CdIn4P4Se in R3m / PBEsol / lowest optical phonon frequency at Γ (imaginary shown as negative) 31.57 cm⁻¹